DFT results

According to r2SCAN, TiTaInC (#187) has a formation energy of -0.70 eV/atom.
At the TPSS level, strontium peroxide (SrO$_2$) (#63) (remark: doubtful: it includes the strain energy of another functional's geometry) shows a formation energy of -1.92 eV/atom. When SrO2 (I4/mmm) is measured, the formation enthalpy is -156.4 kcal/mol (single crystal, 298 K).